Computed values

When a Ge-for-S substitution (Ge_S) in Be2 Cu1 Ga1 S4 [I4̄2m, no. 121] is calculated with r²SCAN, against HSE06's band edges, the acceptor charge transition level referenced to the VBM is 1.80 eV and the min(ET − EV, EC − ET) for the deepest defect level is 1.61 eV.

We ran r²SCAN+rVV10 on Bi1 S4 Sc6 [P6₃/mmc, no. 194] and found that its mass per unit volume is 4.61 g/cm³, its energy above the convex hull of competing phases is 78 meV/atom, its cohesive energy per atom is 5.33 eV per atom and its DOS at the Fermi level is 0.59 per eV per atom.

When the (111) facet of fcc Sc is calculated with r2SCAN meta-GGA, the electron work function is 3.69 eV. Experimentally, Sc (phase not stated) has a work function of 3.5 eV (polycrystal, preferred literature value).

When Rh7Bi4S4 [C2/m] is calculated with r²SCAN+rVV10, the modulus of rigidity is 33 GPa and the Young modulus is 91 GPa.